Calculations on Ru2Ni2CuAl5 (P2/m) (+2.4% uniaxial strain along [001]) with rev-vdW-DF2 yield a DOS within ~0.2 eV of E_F of 0.345 states/eV per atom.

With LDA (VWN), we obtain for TaWS4 (P-6m2) a DOS within ~0.2 eV of E_F of 0.390 states/eV per atom.

With PET-OMat-S (machine-learned potential), we obtain for RuPdSi2 (P2_1) a heat of formation of -0.56 eV/atom.

Calculations on TaMo3S8 (P-6m2) with GFN1-xTB (tight binding) (remark: doubtful: it relaxed to a cell whose proportions differ from the given one's by over 8%) yield a V/N of 17.6 Å³ per atom.

With PBE, we obtain for potassium hexafluoroarsenate(V) (R-3) a lowest optical phonon frequency at Γ (imaginary shown as negative) of 48.66 cm^-1, an average ε_∞ of 1.813, a polarization-averaged long-wavelength refractive index of 1.347 and a birefringence Δn (n_e − n_o) of 0.004.

Calculations on lithium nickel dioxide (P4/mmm) (+1.5% biaxial strain in the (110) plane) with r²SCAN yield a magnetic moment of 0.40 μB per atom.

With PBE, we obtain for HfTiSi4 (C2/m) a V/N of 15.4 Å³ per atom.

With PET-MAD-S 1.6 (machine-learned potential), we obtain for Ga3PBi2 (Imm2) a bulk modulus B_0 of 49 GPa.